Calculated properties

extra H atom at an interstitial site near the amorphous HfO2/amorphous InGa3Zn2O8 interface (1.4 Å deep in the amorphous InGa3Zn2O8 measured from interface #1, number of bonds: 1 to O for charge +1 e, 1 to In and 1 to Zn for charge -1 e) was studied in TASK (remark: one site in one model; shallow levels aren't counted), where its equilibrium charge state over the entire bandgap of amorphous InGa3Zn2O8 equals 1 e.
Sn_Ga with added H near the a-Al2O3/a-InGa3Zn2O8 interface (depth in a-InGa3Zn2O8 = 2.2 Å, relative to interface 1) was studied in HISS (remark: one site in one model; shallow levels aren't counted), where its equilibrium charge state over the entire bandgap of amorphous InGa3Zn2O8 equals 2 e.